DFT results

a mean-field microkinetic model on r2SCAN+rVV10//rev-vdW-DF2 (worse than guessing on published processes) run on thermal ALD of NiSi2 on Si-terminated NiSi2(111) from Ni(acac)2, then SiH3Cl, doses: 10 Pa for 2 s then 100 Pa for 10 s, with 5 s purges, acac: acetylacetonate (remark: this model missed its lab check; the model has no sink for the precursor's carbon, so any that stays limits growth; saturation is unsure, as dense layers rebuild the surface; no growth of NiSi2, with solid SiO2 favoured; that may be false, as this functional puts deposition too far uphill; not yet steady) finished: net growth per cycle (GPC) of Ni at 200 °C = 0.00 atoms/nm², net growth per cycle (GPC) of Si at 200 °C = 0.00 atoms/nm²
a mean-field microkinetic model on optB88-vdW//rev-vdW-DF2 (worse than guessing on published processes) run on thermal ALD of NiSi on Ni/Si-terminated NiSi(111) from Ni(acac)2, then Si3H8, doses: 10 Pa for 2 s then 100 Pa for 10 s, with 5 s purges, acac: acetylacetonate (remark: this model missed its lab check; growth from the precursor alone may be false; the model has no sink for the precursor's carbon, so any that stays limits growth; saturation is unsure, as dense layers rebuild the surface; no growth of NiSi, with solid C favoured; that may be false, as this functional puts deposition too far uphill) finished: net growth per cycle (GPC) of Ni at 200 °C = 0.00 atoms/nm², net growth per cycle (GPC) of Si at 200 °C = 0.00 atoms/nm²
a mean-field microkinetic model on optB88-vdW//rev-vdW-DF2 (worse than guessing on published processes) run on thermal ALD of Ni2Si on Ni-terminated δ-Ni2Si(100) (axes b < a < c) from Ni(tmeda)Cl2, then Si3H8, doses: 10 Pa for 2 s then 100 Pa for 10 s, with 5 s purges, tmeda: tetramethylethylenediamine (remark: this model missed its lab check; growth from the precursor alone may be false; the model has no sink for the precursor's carbon, so any that stays limits growth; some by-products' volatility is assumed; saturation is unsure, as dense layers rebuild the surface; self-limited growth, off the film's composition; the amount may depend on the film's assumed reach) finished: net growth per cycle (GPC) of Ni at 100 °C = 21 atoms/nm², net growth per cycle (GPC) of Si at 100 °C = 42 atoms/nm², net growth per cycle (GPC) of Ni at 200 °C = 27 atoms/nm², net growth per cycle (GPC) of Si at 200 °C = 54 atoms/nm²